First-principles data

| Formula | System | Theory | Remark | Result |
|---|---|---|---|---|
| Si(110), with one F on each top Si atom | etch step (*Si)SiF3 + *Si-F → *Si-*Si + SiF4(g) (SiF4 leaving, with a neighbour's F; once the site has reacted with 2 F2), 1.25 nm² cell | HSE06-D3(BJ)//r2SCAN+rVV10 | r2SCAN+rVV10 missed its lab check on barriers; a higher saddle may lie on the way; may include the relief of strain in an etched pit; the saddle covers only a later part of the step; the saddle covers only part of the step | reverse barrier from the adsorbed products 2.27 eV |
| α-quartz SiO2(0001) with 9.7 F per nm² | etch step (*O)SiF3 + HF(g) + HF(g) → *OH + HF(g) + SiF4(g) (HF breaking the last Si-O back bond, with a second HF as the proton's relay; once the site has reacted with 1 HF), 1.44 nm² cell | rev-vdW-DF2//r2SCAN+rVV10 | r2SCAN+rVV10 missed its lab check on barriers; a higher saddle may lie on the way; the saddle covers only a later part of the step; the saddle covers only part of the step | reverse barrier from the adsorbed products 1.77 eV |
| H/Si(110) surface, H-covered everywhere but the reaction site | reaction Ge2H6(g) → GeH3* + GeH3* (dissociative adsorption) at two bonded surface atoms (bare Ge and bare Ge), lateral cell area of 1.25 nm² | rev-vdW-DF2//r2SCAN+rVV10 | r2SCAN+rVV10 missed its lab check on barriers; other bonds change too; the product isn't quite the equation's | activation energy of the reverse reaction 0.73 eV |
| H/Ge(100)-(2×1) with H-Ge-Ge-H dimers | etch step (*Ge)2(*GeH)GeF + HF(g) + NH3(g) → (*Ge)(*GeH)GeF2 + *GeH + NH3(g) (HF breaking the Ge-Ge back bond, with NH3 as the proton's relay), 1.28 nm² slab model | r2SCAN+rVV10 | this method missed its lab check on barriers; a higher saddle may lie on the way; the saddle covers only a later part of the step; the saddle covers only part of the step | reverse barrier from the adsorbed products 0.57 eV |